First-principles data

1. PdPuSe₃Sr (space group Cmcm): r²SCAN magnetic moment 0.7 μ_B/atom
2. Au₈GaMn₂ (space group C2/m): r²SCAN magnetic moment 0.0 μ_B/atom